Simulation summary

ordered Zr0.5Ti1.5Ge (space group I4mm), neutral Zr-site vacancy (V_Zr), 30-atom supercell, elemental reference states by WC (remark: doubtful: it includes the strain energy of another functional's geometry) → defect formation enthalpy ΔH_f 4.09 eV
Y6ZrO12 (space group R-3), neutral Y vacancy, 38-atom cell, from the pure elements by r2SCAN → defect formation enthalpy ΔH_f 12.92 eV